Calculated properties

1T-HfSe<sub>2</sub> [P-3m1, No. 164], biaxially strained by +1% in the (0001) plane
functional: DFT-LDA
lowest optical phonon frequency at Γ (imaginary shown as negative): 100.7 1/cm